Computed values

Ba3TiTa4O15 (Pc); r²SCAN; O 2p orbital occupancy per atom 5.0; occupied O 2p band center relative to the valence band maximum -2.38 eV
HfRhPtAl (I-4m2); r²SCAN; Al 3p orbital occupancy per atom 2.3; occupied Al 3p band centre relative to E_F -4.06 eV
C21H21OP (R3); r2SCAN+rVV10; O 2p orbital occupancy per atom 5.0; occupied O 2p band center relative to the valence band maximum -2.04 eV
Hf5ZnBi3 (P63/mcm); r²SCAN; Bi 6p orbital occupancy per atom 3.5; occupied Bi 6p band centre relative to E_F -4.07 eV
Tl2NiInF6 (Fm-3m); r2SCAN+U; In 5s orbital occupancy per atom 0.9; occupied In 5s band center relative to the valence band maximum -4.25 eV; In 5p orbital occupancy per atom 0.6; occupied In 5p band center relative to the valence band maximum -7.32 eV; F 2p orbital occupancy per atom 5.6; occupied F 2p band center relative to the valence band maximum -6.22 eV
Fr2CdSe2 (Ibam); r2SCAN+rVV10; Cd 4d orbital occupancy per atom 10; occupied Cd 4d band center relative to the valence band maximum -7.61 eV; Se 4p orbital occupancy per atom 5.3; occupied Se 4p band center relative to the valence band maximum -0.97 eV
Ag2GaAlO4 (P-3m1); r²SCAN; Al 3p orbital occupancy per atom 0.7; occupied Al 3p band center relative to the valence band maximum -4.67 eV; O 2p orbital occupancy per atom 5.1; occupied O 2p band center relative to the valence band maximum -3.65 eV
C16H15BrN2O2 (Cc); r2SCAN+rVV10; N 2p orbital occupancy per atom 3.5; occupied N 2p band center relative to the valence band maximum -6.05 eV; Br 4p orbital occupancy per atom 5.0; occupied Br 4p band center relative to the valence band maximum -3.12 eV
Lu2HgS4 (Fd-3m); r²SCAN; Lu 5d orbital occupancy per atom 1.8; Lu 4f orbital occupancy per atom 14; occupied Lu 4f band center relative to the valence band maximum -3.79 eV; Hg 5d orbital occupancy per atom 10; occupied Hg 5d band center relative to the valence band maximum -6.20 eV; S 3p orbital occupancy per atom 4.8
BaFe2GeN2 (P21/m); r²SCAN; Ba 5p orbital occupancy per atom 6.0; occupied Ba 5p band centre relative to E_F -13.16 eV; Fe 3d orbital occupancy per atom 6.5; occupied Fe 3d band centre relative to E_F -2.67 eV; Ge 4s orbital occupancy per atom 1.6; occupied Ge 4s band centre relative to E_F -8.46 eV
C11H16N2O2SiW (P-1); r2SCAN+rVV10; Si 3p orbital occupancy per atom 1.5; occupied Si 3p band center relative to the valence band maximum -3.34 eV; C 2p orbital occupancy per atom 3.0; occupied C 2p band center relative to the valence band maximum -5.04 eV; O 2p orbital occupancy per atom 4.5; occupied O 2p band center relative to the valence band maximum -6.20 eV
Tl2Ca(CO3)2 (R-3m); r2SCAN+rVV10; O 2p orbital occupancy per atom 4.8; occupied O 2p band center relative to the valence band maximum -3.13 eV
C2H3N5O2 (P212121); r2SCAN+rVV10; N 2p orbital occupancy per atom 2.9; occupied N 2p band center relative to the valence band maximum -5.13 eV
Pb2(HF2)(PF6)F2 (P-1); r2SCAN+rVV10; Pb 6s orbital occupancy per atom 1.9; occupied Pb 6s band center relative to the valence band maximum -3.85 eV; Pb 6p orbital occupancy per atom 0.7; occupied Pb 6p band center relative to the valence band maximum -2.95 eV; P 3p orbital occupancy per atom 0.8; occupied P 3p band center relative to the valence band maximum -6.94 eV
CrGeSbO6 (P42nm); r2SCAN+U; Sb 5s orbital occupancy per atom 0.7; occupied Sb 5s band center relative to the valence band maximum -9.06 eV; Sb 5p orbital occupancy per atom 1.1; occupied Sb 5p band center relative to the valence band maximum -5.68 eV; O 2p orbital occupancy per atom 5.0; occupied O 2p band center relative to the valence band maximum -3.58 eV
ZrTiCuIn (P4mm); r²SCAN; In 5s orbital occupancy per atom 1.1; occupied In 5s band centre relative to E_F -6.28 eV; In 5p orbital occupancy per atom 2.4; occupied In 5p band centre relative to E_F -2.99 eV
cuspidine-type Gd4Ga2O9; r²SCAN; Ga 4p orbital occupancy per atom 0.8; occupied Ga 4p band center relative to the valence band maximum -2.95 eV; O 2p orbital occupancy per atom 4.9; occupied O 2p band center relative to the valence band maximum -1.69 eV
Hf6ZnAs2 (P-62m); r²SCAN; Hf 5d orbital occupancy per atom 3.2; occupied Hf 5d band centre relative to E_F -1.87 eV; Zn 3d orbital occupancy per atom 9.9; occupied Zn 3d band centre relative to E_F -7.45 eV; As 4s orbital occupancy per atom 1.5; occupied As 4s band centre relative to E_F -12.00 eV
SrMnPu2N4 (Cmcm); r²SCAN; Mn 3d orbital occupancy per atom 5.2; occupied Mn 3d band center relative to the valence band maximum -2.87 eV; Pu 6d orbital occupancy per atom 1.7; occupied Pu 6d band center relative to the valence band maximum -3.19 eV; Pu 5f orbital occupancy per atom 5.0; occupied Pu 5f band center relative to the valence band maximum -1.31 eV
LiGd2RuO6 (P21/c); r²SCAN; Gd 5d orbital occupancy per atom 1.2; occupied Gd 5d band center relative to the valence band maximum -3.30 eV; Gd 4f orbital occupancy per atom 7.1; occupied Gd 4f band center relative to the valence band maximum -2.93 eV; Ru 4d orbital occupancy per atom 5.6; occupied Ru 4d band center relative to the valence band maximum -4.23 eV
C7H5BrClNO2 (P1); r2SCAN+rVV10; C 2p orbital occupancy per atom 2.6; occupied C 2p band center relative to the valence band maximum -5.03 eV; H 1s orbital occupancy per atom 0.7; occupied H 1s band center relative to the valence band maximum -5.17 eV; O 2p orbital occupancy per atom 4.3; occupied O 2p band center relative to the valence band maximum -3.59 eV
NiCu4Au5 (P4/mmm); r²SCAN; Ni 3d orbital occupancy per atom 9.0; occupied Ni 3d band centre relative to E_F -1.02 eV; Cu 3d orbital occupancy per atom 9.8; occupied Cu 3d band centre relative to E_F -2.51 eV; Au 5d orbital occupancy per atom 9.7; occupied Au 5d band centre relative to E_F -4.80 eV
Ti6RuSi2 (P-62m); r²SCAN; Ti 3d orbital occupancy per atom 2.9; occupied Ti 3d band centre relative to E_F -1.56 eV; Ru 4d orbital occupancy per atom 7.4; occupied Ru 4d band centre relative to E_F -2.94 eV; Si 3p orbital occupancy per atom 3.2; occupied Si 3p band centre relative to E_F -3.12 eV
La2Cu4Zn3In (P-4m2); r²SCAN; La 5d orbital occupancy per atom 2.5; occupied La 5d band centre relative to E_F -2.20 eV; La 4f orbital occupancy per atom 0.2; occupied La 4f band centre relative to E_F -1.63 eV; Cu 3d orbital occupancy per atom 9.7; occupied Cu 3d band centre relative to E_F -3.14 eV
YCo2RhB2 (Cmmm); r²SCAN; B 2p orbital occupancy per atom 2.6; occupied B 2p band centre relative to E_F -4.10 eV
Ba2RhGa (R3m); r2SCAN+rVV10; Ga 4p orbital occupancy per atom 2.4; occupied Ga 4p band centre relative to E_F -2.24 eV
Sr3Ir4Si4 (I-43m); r²SCAN; Ir 5d orbital occupancy per atom 8.2; occupied Ir 5d band centre relative to E_F -3.10 eV; Si 3p orbital occupancy per atom 3.0; occupied Si 3p band centre relative to E_F -3.42 eV
Ag2RuF6 (C2/m); r²SCAN; Ag 4d orbital occupancy per atom 9.9; occupied Ag 4d band center relative to the valence band maximum -1.93 eV; Ru 4d orbital occupancy per atom 5.6; occupied Ru 4d band center relative to the valence band maximum -3.94 eV; F 2p orbital occupancy per atom 5.6; occupied F 2p band center relative to the valence band maximum -5.16 eV
Mn2SnF8 (C2/m); r2SCAN+U; Mn 3d orbital occupancy per atom 5.1; occupied Mn 3d band center relative to the valence band maximum -1.64 eV; Sn 5s orbital occupancy per atom 0.5; occupied Sn 5s band center relative to the valence band maximum -8.42 eV; Sn 5p orbital occupancy per atom 0.6; occupied Sn 5p band center relative to the valence band maximum -5.99 eV
CsAsSe2 (Pbca); r2SCAN+rVV10; Cs 5p orbital occupancy per atom 6.0; occupied Cs 5p band center relative to the valence band maximum -8.32 eV; As 4s orbital occupancy per atom 1.8; occupied As 4s band center relative to the valence band maximum -10.70 eV; As 4p orbital occupancy per atom 2.9; Se 4p orbital occupancy per atom 4.6
Pd6SnBi2 (I4mm); r²SCAN; Pd 4d orbital occupancy per atom 9.4; occupied Pd 4d band centre relative to E_F -2.91 eV; Sn 5s orbital occupancy per atom 1.4; occupied Sn 5s band centre relative to E_F -7.84 eV; Sn 5p orbital occupancy per atom 2.5; occupied Sn 5p band centre relative to E_F -4.21 eV
C10H14ClNO3 (P21); r2SCAN+rVV10; C 2p orbital occupancy per atom 2.7; occupied C 2p band center relative to the valence band maximum -5.28 eV; H 1s orbital occupancy per atom 0.6; occupied H 1s band center relative to the valence band maximum -6.29 eV; O 2p orbital occupancy per atom 4.5; occupied O 2p band center relative to the valence band maximum -4.81 eV